DFT (r2SCAN) predicts that Ge on P's site in zinc-blende GaP (F-43m) (charge -1) (remark: such values missed their lab check, which had only other elements; one k-point can split like atoms by about 0.3 eV) has an initial-state Ga 2p binding-energy shift from the perfect crystal (mean over 4 atoms 2.4 Å from the defect's centre) of -0.76 eV and an initial-state P 2p binding-energy shift from the perfect crystal (mean over 12 atoms 3.9 Å from the defect's centre) of -0.33 eV. hybrid DFT (HSE06) predicts that the Ge_La–V_La pair in hexagonal lanthanum(III) oxide (charge -1, spin 1/2, about C1 symmetry, nucleus: O with 5 La at 2.59 to 2.88 Å and 3 O at 2.66 to 2.97 Å, with the most spin) (remark: this charge is never the stable one) has a net p spin on the atom (in its PAW sphere) of 0.676 electrons. DFT (r2SCAN) gives an extra F atom in amorphous W36Si14N50 (mean over cells, without zero-point energy) (remark: not checked against measurements; the glass itself settled at a site, which makes this unsure; a most stable site has a host atom moved to another place, and a lower one may have been missed; a cell of the glass isn't fully settled; the settled glass's own saddles weren't calculated, which makes the barrier unsure; an unconverged hop may be higher; for H in metallic glasses such barriers are mostly above the measured ones; a learned potential made the glass) an activation energy of diffusion of 3.72 eV. optB88-vdW//rev-vdW-DF2 gives AlH(CH3)2* → AlH(CH3)* + CH3* on Al-terminated Al3Ta(110) with 17.2 preadsorbed Al atoms/nm² (simulation cell of 1.4 nm² in the surface plane) (remark: the same calculation in rev-vdW-DF2 missed its lab check on clean surfaces' barriers; the barrier may be too high, as the path starts above the reactants' lowest state) an activation barrier from the adsorbed reactant of 0.47 eV, an energy of the transition state relative to the gas-phase reactant of -0.74 eV and an energy of the transition state less that on the clean surface, both relative to the gas of 0.38 eV. PBEsol ΔSCF on r2SCAN geometries gives Si on In's site next to a vacancy of In in zinc-blende InP (F-43m) (charge -2, atom: P with 3 In at 2.52 to 2.53 Å, 2.2 Å from the defect) (remark: such values missed their lab check, which had only other elements; one k-point can split like atoms by about 0.3 eV) a core-level P 2p binding-energy shift (relative to the perfect crystal) of -0.97 eV. HSE06 + one-dimensional multiphonon theory predicts that Nb on Mg's site in MgO (Fm-3m) (net spin 1 μB at charge +2 and 2 μB at charge +1) (remark: the carrier changes its orbital on the way; from an extrapolated curve; other routes probably dominate; such values missed their lab check badly, and real capture can be far faster) has a direct multiphonon capture cross-section at 300 K (electron capture at charge +2) of 1.9e-22 cm², a direct multiphonon capture cross-section at 150 K (electron capture at charge +2) of 2.5e-22 cm², a direct multiphonon capture cross-section at 450 K (electron capture at charge +2) of 2.8e-22 cm², a direct multiphonon capture coefficient at 300 K (electron capture at charge +2) of 3.7e-15 cm³/s and an activation energy of the capture cross-section near 300 K (electron capture at charge +2) of 0.01 eV. hybrid DFT (HSE06) gives Ti_i in rhombohedral antimony tritelluride (#166) (remark: an unsure finite-size correction; a lower state may be missing; a charge may not be stable; this method missed its lab check on levels) a zero phonon line (electron capture at charge +3) of 0.30 eV. rev-vdW-DF2 predicts that solid Fe(C9H10BN6)2 (C9H10BN6 has SMILES c1cnn([BH-](n2cccn2)n2cccn2)c1) (molecular solid, space group: P42/ncm, formula units per primitive cell: 4) (remark: this method missed its lab check on differences between like compounds; melting and decomposition are ignored; this method overstates metal-organics' vapor pressures, on average over tenfold; this functional's sublimation energies depend on the pseudopotentials) has a log10 of the vapor pressure in Pa (25 °C) of -7.4, a log10 of the vapor pressure in Pa (175 °C) of 0.5, a log10 of the vapor pressure in Pa (225 °C) of 2.0, a log10 of the vapor pressure in Pa (275 °C) of 3.3 and a sublimation temperature at a vapor pressure of 1 Torr of 501 K. DFT (LDA) gives the AbbA BccB-to-AbbA CaaC sliding transition of a parallel GaSe-type InTe bilayer (registry given bottom first, anions in caps) (remark: not checked against measurements) an energy of a shear domain wall (Frenkel-Kontorova model) of 0.743 eV/nm, an energy of a tensile domain wall (Frenkel-Kontorova model) of 1.231 eV/nm and a width of a tensile domain wall (Frenkel-Kontorova model) of 4.95 nm. PBE0-D3(BJ)//ωB97X-D3(BJ) gives the pre-reactive complex for gas-phase ligand exchange between TiHI3 and BH3 to form TiH2I2 and BH2I (singlet state) (remark: not checked against measurements) an enthalpy at 298 K relative to the separated reactants of -219.2 kJ/mol. DFT (r2SCAN) gives interstitial O atom in the vicinity of the a-HfO2/a-In2O3 interface (d = 2.9 Å into a-In2O3 (interface 2), coordination 1 Hf + 2 In for charge +1 and 4 In for charge -2) (remark: one site in one model; shallow levels aren't counted; a stable charge may be missing; the defect moves or rebonds away from this site) a stable charge with the Fermi level at the VBM of amorphous In2O3 of 2 e and a stable charge with the Fermi level at the CBM of amorphous In2O3 of 0.00 e. LAK on r2SCAN geometries predicts that a Zn atom (bonded to 4 O at 1.88 to 2.17 Å) (the higher in coupling of 2 such) in amorphous In-Zn oxide (In:Zn = 1:5) (defect-free, quenched sample 4) (remark: such values missed their lab check; a learned potential made the glass) has a quadrupole coupling C_Q of ⁶⁷Zn of 42.0 MHz.